Computed values

Crystal & Symmetry & Case & Method & Remark & Result \\
\hline
alpha-Al2O3 & R-3c & Hf on Al's site next to a vacancy of Al, charge +2, spin 2, about C1 symmetry, nucleus: Al with 6 O at 1.82 to 1.95 Å, 1.95 Å from the atom with the most spin, mean of 2 alike & PBEsol on HSE06 geometries & the ground state is unsure & e²qQ/h of ²⁷Al -2.61 MHz; net spin within the atom's Voronoi cell -0.007 electrons \\
wurtzite AlN & P63mc & Sc on Al's site next to interstitial H, charge 0, spin 1/2, about Cs symmetry, nucleus: Al with 4 N at 1.87 to 1.89 Å, 3.98 Å from the atom with the most spin & HSE06 & this charge is never the stable one & e²qQ/h of ²⁷Al 1.48 MHz; quadrupolar asymmetry parameter ηQ 0.63; net spin within the atom's Voronoi cell 0.011 electrons; s contribution to the site's PAW-sphere spin magnetisation 0.003 electrons; integrated p spin density inside the atomic PAW sphere 0.005 electrons; d-projected spin magnetization within the atom's PAW sphere 0.002 electrons \\